Calculations on Pd substituting for Pt (next to 10 Pt and 2 Ru) in RuPt8 (space group I4/mmm) (1 in 24) with HISS yield a near-Fermi-level density of states (DOS, window half-width ≈ 0.4 eV) of 0.869 states/eV per atom. With PBEsol, we obtain for a neutral palladium antisite on the magnesium site in MgPd2Zn (space group P4/mmm) (32-atom cell, from the pure elements) a defect formation energy of 0.5 eV. Calculations on a (010)-oriented film of Cs2Se (cesium selenide) (about 10 Å thick, with K for the outermost Cs) with PBEsol yield a calculated lowest direct band-gap energy E_dir of 2.001 eV. Calculations on calcium at the sodium position in NaBaAgSnSe4 (space group I-4) (1 in 4) with MACE-MPA-0 (machine-learned potential) yield a substitutional energy of -1.2 eV.